{"compound": "gas-phase reaction e + BFBr → BF + Br⁺ + 2e", "method": "CCSD(T)//ωB97X-D3(BJ)", "remark": "not checked against measurements", "thermochemical threshold Eth(0 K) [eV]": 13.59}
{"compound": "dissociative attachment process e + WOCl3 → Cl⁻ + WOCl2 in the gas phase", "method": "r2SCAN-D4//ωB97X-D3(BJ)", "remark": "not checked against measurements; a ground state's spin is unsure", "thermochemical threshold Eth(0 K) [eV]": 0.35}
{"compound": "gas-phase dissociative ionization e⁻ + GeMeCl → GeCl⁺ + CH3 + 2 e⁻", "method": "CCSD(T)//ωB97X-D3(BJ)", "remark": "not checked against measurements", "thermochemical threshold Eth(0 K) [eV]": 10.09}
{"compound": "dissociative attachment process e + As(O)H2 → H⁻ + As(O)H in the gas phase", "method": "ωB97M-V//ωB97X-D3(BJ)", "remark": "not checked against measurements", "thermochemical threshold Eth(0 K) [eV]": 0.88}
{"compound": "gas-phase dissociative ionization e⁻ + SiMe2(OiPr) → SiMe2⁺ + OiPr + 2 e⁻", "method": "r2SCAN-D4//ωB97X-D3(BJ)", "remark": "not checked against measurements", "thermochemical threshold Eth(0 K) [eV]": 11.41}
{"compound": "electron attachment to an isolated Mo(CO)2(PF3) molecule with dissociation into neutral Mo(CO)2 and the PF3⁻ anion", "method": "r2SCAN-D4//ωB97X-D3(BJ)", "remark": "not checked against measurements; a ground state's spin is unsure", "thermochemical threshold Eth(0 K) [eV]": 2.70}
{"compound": "PbBr⁻ formation by electron attachment to gas-phase PbBr2 with loss of a neutral bromine atom", "method": "r2SCAN-D4//ωB97X-D3(BJ)", "remark": "not checked against measurements", "thermochemical threshold Eth(0 K) [eV]": 1.62}
{"compound": "Cl⁻ formation from gas-phase IrCl by electron attachment with loss of atomic Ir", "method": "PBE0-D3(BJ)//ωB97X-D3(BJ)", "remark": "not checked against measurements", "thermochemical threshold Eth(0 K) [eV]": -0.03}
{"compound": "the gas-phase dissociative ionization e⁻ + InCl3(OMe2) → InCl2(OMe2) + Cl⁺ + 2 e⁻", "method": "B2GP-PLYP-D3(BJ)//ωB97X-D3(BJ)", "remark": "not checked against measurements", "thermochemical threshold Eth(0 K) [eV]": 16.82}
{"compound": "the gas-phase dissociative ionization e⁻ + BMe2(OMe) → BMe(OMe)⁺ + CH3 + 2 e⁻", "method": "r2SCAN-D4//ωB97X-D3(BJ)", "remark": "not checked against measurements", "thermochemical threshold Eth(0 K) [eV]": 9.89}
{"compound": "gas-phase reaction e + CHF3 → CF3 + H⁺ + 2e", "method": "ωB97M-V//ωB97X-D3(BJ)", "thermochemical threshold Eth(0 K) [eV]": 17.98}
{"compound": "electron attachment to an isolated Zn(NCO)2 molecule with dissociation into neutral Zn(NCO) and the NCO⁻ anion", "method": "ωB97M-V//ωB97X-D3(BJ)", "remark": "not checked against measurements", "thermochemical threshold Eth(0 K) [eV]": 0.91}
{"compound": "gas-phase dissociative electron attachment e⁻ + nPrCHO → CH3CH2CH2CO + H⁻", "system": "parent molecule: butanal", "method": "B2GP-PLYP-D3(BJ)//ωB97X-D3(BJ)", "remark": "not checked against measurements", "thermochemical threshold Eth(0 K) [eV]": 3.15}
{"compound": "gas-phase dissociative ionization e⁻ + Ta(NMe2)3 → Ta(NMe2)2⁺ + NMe2 + 2 e⁻", "method": "PBE0-D3(BJ)//ωB97X-D3(BJ)", "remark": "not checked against measurements; a ground state's spin is unsure", "thermochemical threshold Eth(0 K) [eV]": 9.24}
{"compound": "the gas-phase dissociative ionization e⁻ + Bi(OH) → Bi + OH⁺ + 2 e⁻", "method": "B2GP-PLYP-D3(BJ)//ωB97X-D3(BJ)", "remark": "not checked against measurements", "thermochemical threshold Eth(0 K) [eV]": 15.68}
{"compound": "Cl⁻ formation from gaseous InCl(PH3) by electron-induced ion-pair dissociation, leaving In(PH3)⁺", "method": "PBE0-D3(BJ)//ωB97X-D3(BJ)", "remark": "not checked against measurements", "thermochemical threshold Eth(0 K) [eV]": 6.12}
{"compound": "gas-phase DI channel e⁻ + SiHCl2Br → 2e⁻ + SiHCl2⁺ + Br", "method": "ωB97M-V//ωB97X-D3(BJ)", "remark": "not checked against measurements", "thermochemical threshold Eth(0 K) [eV]": 11.64}
{"compound": "gas-phase ion-pair formation e⁻ + ZnCl(OiPr) → Zn(OiPr)⁺ + Cl⁻ + e⁻", "method": "ωB97M-V//ωB97X-D3(BJ)", "remark": "not checked against measurements", "thermochemical threshold Eth(0 K) [eV]": 8.98}
{"compound": "reaction In(NCO)2(g) + e⁻ → In(NCO)(g) + NCO⁺(g) + 2e⁻", "method": "PBE0-D3(BJ)//ωB97X-D3(BJ)", "remark": "not checked against measurements", "thermochemical threshold Eth(0 K) [eV]": 13.49}
{"compound": "gas-phase dissociative ionization e⁻ + CuMe2 → CuMe + CH3⁺ + 2 e⁻", "method": "r2SCAN-D4//ωB97X-D3(BJ)", "remark": "not checked against measurements; the double hybrid and the other functionals disagree", "thermochemical threshold Eth(0 K) [eV]": 11.56}
{"compound": "the gas-phase dissociative ionization e⁻ + Ru(C6H6) → Ru + C6H6⁺ + 2 e⁻", "method": "CCSD(T)//ωB97X-D3(BJ)", "remark": "not checked against measurements; some of this molecule's thresholds have a large triples correction; an atom's spin-orbit lowering may be too small", "thermochemical threshold Eth(0 K) [eV]": 11.28}
{"compound": "gas-phase reaction e + RuBr4 → RuBr3 + Br⁺ + 2e", "method": "B2GP-PLYP-D3(BJ)//ωB97X-D3(BJ)", "remark": "not checked against measurements", "thermochemical threshold Eth(0 K) [eV]": 14.10}
{"compound": "the gas-phase dissociative ionization e⁻ + SnMe3(dmae) → SnMe3 + dmae⁺ (rearranged) + 2 e⁻", "system": "dmae: 2-dimethylaminoethoxo", "method": "PBE0-D3(BJ)//ωB97X-D3(BJ)", "remark": "not checked against measurements", "thermochemical threshold Eth(0 K) [eV]": 8.39}
{"compound": "gas-phase ion-pair formation e⁻ + Co(CO)(NO)(SMe2) → Co(NO)(SMe2)⁻ + CO⁺ + e⁻", "method": "PBE0-D3(BJ)//ωB97X-D3(BJ)", "remark": "not checked against measurements", "thermochemical threshold Eth(0 K) [eV]": 15.42}